DFT results

compound	symmetry	system	theory	remark	result
CHCHNH2 adsorbed on Al-terminated Ni2Al3(10-11)	-	-	optB88-vdW//rev-vdW-DF2	the same calculation in rev-vdW-DF2 missed its lab check	formation energy relative to CH4(g), NH3(g) and H2(g) 1.01 eV
the reaction cyclo[C(O)CCH2CHCHCHCHCH]* + O* → cyclo[C(O)CCH2CHCHCCHCH]* + OH* on Rh(100)	-	-	optB88-vdW//rev-vdW-DF2	the same calculation in rev-vdW-DF2 missed its lab check; a lower path, on which other bonds change too, may exist	transition-state energy relative to the separately adsorbed reactants 1.38 eV
α-quartz O2Si	No. 154	carbon on the silicon site neighboring carbon on the silicon site, lowest-energy structure taken separately for each charge	HSE06	the supercell may bias an open shell's anisotropy; not checked against measurements	E_f(strained) − E_f(unstrained) for q = +1 at EF = E_VBM, hydrostatic ΔV/V0 = -1.5% -74 meV; E_f(strained) − E_f(unstrained) for q = +1 at EF = E_VBM, hydrostatic ΔV/V0 = +1.5% 80 meV; formation enthalpy change of the defect in charge state +1 with -2% equibiaxial strain in the (001) plane, Fermi energy at the valence-band edge -263 meV; formation enthalpy change of the defect in charge state +1 with +2% equibiaxial strain in the (001) plane, Fermi energy at the valence-band edge 271 meV; strain-induced shift in formation energy for the lowest-energy defect orientation, uniaxial stress along [100], -1% strain, q = +1, EF = E_VBM -92 meV; strain-induced shift in formation energy for the lowest-energy defect orientation, uniaxial stress along [100], +1% strain, q = +1, EF = E_VBM 21 meV
cubic O3Sc2	-	bismuth on the scandium site, at the 8a Wyckoff position with 6 O nearest neighbours, average distance 2.12 Å	r2SCAN with HSE06 band edges	a further charge may be stable	maximum stable charge state, q_max 2 e; minimum stable charge state -2 e
amorphous Al2O3 on amorphous InGaZn4O7	-	Zn atom (bonded to 3 O at 1.94 to 2.05 Å and 1 N at 2.21 Å; bonded to the added N; 0.3 Å into the amorphous InGaZn4O7 from the interface) at an O vacancy with 2 N in place of 2 O beside it (charge +5; spin moment 1 μB; 0.9 Å into the amorphous Al2O3 from the interface) in a stack	r2SCAN ΔSCF on HSE06 geometries	atoms' shifts narrowly missed their lab check; one small model of the interface; the mean of any spin-split line; includes a wider rearrangement of the stack; atoms move off their sites	EB(Zn 2p, with defect) − EB(Zn 2p, same atom without defect) 1.38 eV
H-terminated Ge(001)-(2×1) except at the reaction site	-	reaction SiHCl3(g) → SiCl3* + H* (dissociative adsorption; SiCl3 goes to the Sn atom and H to the Ge atom) at the two atoms of one dimer (bare Ge and bare Sn), slab model with a 2.56 nm² lateral cell	RPBE//r2SCAN+rVV10	r2SCAN+rVV10 missed its lab check on barriers	activation energy from the adsorbed state 0.79 eV; ETS − E(separated reactants) 1.05 eV; reverse barrier 1.58 eV; Ea,overall (largest energy increase from any state to a later one) 1.05 eV
the intermediate in the aqueous oxidation of the Si-H bond of Si(OSiH3)2(SiH3)-H (a cluster model of silicon's native oxide) by ClO⁻	-	3 further explicit waters, etchant at 1 mol/L, multistep oxidation; at this point: adduct	B3LYP-D4/C-PCM	-	distance between the central Si and the leaving H 1.484 Å
formation of Al(CH3)2* and H* from AlH(CH3)2* on the Al/Ir-terminated IrAl(110) slab with F preadsorbed at an areal density of 9.8 nm⁻²	-	slab area 1.02 × 10⁻¹⁴ cm² per cell	harmonic transition-state theory on optB88-vdW//rev-vdW-DF2	the same calculation in rev-vdW-DF2 missed its lab check on clean surfaces' barriers; the layer has a lower arrangement that the search missed; the saddle has no imaginary mode on a rigid slab; the surface itself rearranges; the layer rearranges into a higher form than its reference, and a lower one may exist; the search may have missed a lower arrangement of the layer; may include a further rebuilding of the surface	base-10 logarithm of the reaction probability per incident gas molecule at 300 °C, if not blocked by the layer 0.0